First-principles data

formula, space group, case, method, remark, result
CaRu2GeAs, I4mm, (100) in-plane biaxial strain of +1%, DFT-PBEsol, without LO-TO splitting, highest Γ-point phonon frequency 285 cm⁻¹
MgLa2ZrO6, R-3, on the lattice of MgLa2TiO6, DFT-HSE06, -, min. optical phonon freq. at Γ (imag. as negative) -62.71 cm⁻¹
CaCu2Zn2, I4/mmm, -, HSE12s, -, calculated band gap E_g 0.00 eV
GaAl3BAs5, R3m, -0.75% biaxial strain in the (0001) plane, RS-DDH, -, calculated band gap E_g 0.82 eV
Ni2PdIn, P4/mmm, at the lattice parameters of Ni2AuIn, DFT-PBEsol, doubtful, ⟨v_F⟩ 2.317 10⁵ m/s
YCu2Al3, P6/mmm, -, DFT-HSE06, -, DOS within ~0.2 eV of E_F 0.214 states/eV per atom
CdSc3N, Pm-3m, at the lattice parameters of MgSc3N, DFT-HSE06, without LO-TO splitting, highest Γ-point phonon frequency 405 cm⁻¹
Co9Ni2Ir, P-62m, -, SOGGA11, -, DOS within ~0.4 eV of E_F 1.241 states/eV per atom; spin polarization near the Fermi level -40.71 %; max. atomic spin moment m_s 1.697 μB; energy relative to the composition-weighted average of Co3Ni and Co3Ir in their P-6m2 forms -13.59 meV/atom